| Crystal | System | Theory | Remark | ETS − E(separated reactants) [eV] |
|---|---|---|---|---|
| bare (111) face of copper | reaction [C5H7O2]* + Zr(NMe2)4 → NMe2* + [C5H7O2]Zr(NMe2)3* (Zr(NMe2)4 = tetrakis(dimethylamido)zirconium) at a full inhibitor layer of acetylacetone (enol) (bound by Hacac → C5H7O2* + ½ H2; 2.7 per nm²), less one molecule per cell,, 1.48 nm² cell | optB88-vdW//r²SCAN+rVV10 | not checked against measurements; from a constrained structure, not a true saddle | -1.59 |